Calculated properties

| Compound | Symmetry | Case | Functional | Remark | Result | measured |
|---|---|---|---|---|---|---|
| SrAlB2O6 | R-3 | - | MACE-MPA-0 (machine-learned potential) | - | mean atomic volume 11 A^3/atom | - |
| Cu2AgSbTe4 | C2/m | - | r2SCAN | - | near-Fermi-level density of states (DOS, window half-width ≈ 0.4 eV) 0.381 states/eV per atom; frequency of the highest optical mode at Γ in the computed cell 207.7 cm-1 | - |
| Mn$_4$STe$_3$ | R3m, no. 160 | - | PBEsol | not the ground state | E$_{form}$ 0.1 eV/atom | - |
| AgAlSiTe$_3$Se | P1, no. 1 | - | r2SCAN | - | average distance from Se to its 3 nearest neighbors 2.483 Å | - |
| BaSr2Y4O9 | R3 | - | SevenNet-l3i5 (machine-learned potential) | - | E$_{form}$ -3.2 eV/atom | - |
| CrSn$_4$ | Im$\bar{3}$m, no. 229 | in the unit cell of CrAl$_4$ | PBEsol | - | near-Fermi-level density of states (DOS, window half-width ≈ 0.2 eV) 0.584 states/eV per atom; spin polarisation near the Fermi level 21.15 %; maximum spin magnetic moment on a single atom 1.344 μ_B | - |
| Ba$_2$AgGa | R3m, no. 160 | - | SevenNet-l3i5 (machine-learned potential) | without LO-TO splitting | highest phonon wavenumber at q = 0 (without LO–TO splitting) 78 cm-1 | - |
| WMo$_2$AlN$_4$ | P3m1, no. 156 | - | PET-OMAD-S (machine-learned potential) | without LO-TO splitting | highest phonon wavenumber at q = 0 (without LO–TO splitting) 932 cm-1 | - |
| SnGeSi4 | Imm2 | - | PBEsol | without LO-TO splitting | highest phonon wavenumber at q = 0 (without LO–TO splitting) 457 cm-1 | - |
| Mg$_2$SiO$_4$ | P$\bar{3}$m1, no. 164 | (0001) biaxial strain, ε = +1.5% | r2SCAN | - | minimum optical phonon frequency ω$_{min}$ at the Γ point (imaginary modes negative) 160.3 cm-1; average κ$_L$ at 300 K 6.603 W m-1 K-1; lattice thermal conductivity perpendicular to the c axis at 300 K 4.217 W m-1 K-1; lattice thermal conductivity κ$_L$ along c at 300 K 11.38 W m-1 K-1; lattice thermal conductivity (κ$_{xx}$ + κ$_{yy}$ + κ$_{zz}$)/3 at 300 K with one isotope per element 6.709 W m-1 K-1 | unstrained Mg2SiO4 (forsterite, Pnma): thermal conductivity 3.3 W/(m K) (ceramic), thermal conductivity 5.15 W/(m K) (295 K), thermal conductivity 3 W/(m K) (ceramic, approximate typical value) |
| Mg$_2$Zn$_2$STe$_3$ | Pm, no. 6 | - | r2SCAN | - | m$_h$* (harmonic average over directions) 0.370 m0 | - |
| Ti$_3$MoCuNi | I4/mmm, no. 139 | (110) biaxial strain, ε = -1% | EAM (force field) | - | ΔE vs. the undeformed cell 1.282 meV per atom; mean in-plane normal stress in the tension-positive convention -1.341 GPa | - |
| SiH$_3$Cl | Cmc2$_1$, no. 36 | under 4 GPa pressure | PET-OMAD-S+D3(BJ) (machine-learned potential) | - | minimum optical phonon frequency ω$_{min}$ at the Γ point (imaginary modes negative) 76.79 cm-1 | - |
| RbKAg$_2$Se$_2$ | P4mm, no. 99 | - | DD-r2SCANH | - | calculated bandgap energy 2.0 eV | - |
| V2PdC | R3m | - | PBEsol | - | E$_{form}$ -0.5 eV/atom | - |
| LaIr | P6$_3$/mmc, no. 194 | - | MS-PBEl | - | E$_{form}$ -0.6 eV/atom | - |
| Ni$_2$CuSn | I4/mmm, no. 139 | (001) biaxial strain, ε = +2% | r2SCAN | - | out-of-plane strain normal to (001) -3.604 % | - |
| RbGaH$_4$ | F$\bar{4}$3m, no. 216 | - | GAM | - | mean atomic volume 19 A^3/atom | - |
| ZnCdAl$_2$Br$_8$ | P1, no. 1 | in the unit cell of ZnCdAl$_2$Cl$_8$ | DD-r2SCANH | - | calculated bandgap energy 4.7 eV | - |
| Ta$_2$V$_3$Co | R$\bar{3}$m, no. 166 | - | PET-OMat-S (machine-learned potential) | - | minimum optical phonon frequency ω$_{min}$ at the Γ point (imaginary modes negative) 130.8 cm-1 | - |
| Ga$_2$Al$_2$P$_3$N | P3m1, no. 156 | - | SevenNet-0 (machine-learned potential) | - | bulk modulus B 88 GPa | - |
| TaVGa | Imma | - | MACE-MPA-0 (machine-learned potential) | - | mean atomic volume 15 A^3/atom | - |
| AgTlSSe | I2$_1$2$_1$2$_1$, no. 24 | - | MACE-MPA-0 (machine-learned potential) | without LO-TO splitting | highest phonon wavenumber at q = 0 (without LO–TO splitting) 241 cm-1 | - |
| PbTiO$_3$ | P2$_1$/m, no. 11 | - | PET-OMAD-S (machine-learned potential) | - | minimum optical phonon frequency ω$_{min}$ at the Γ point (imaginary modes negative) -109.2 cm-1 | - |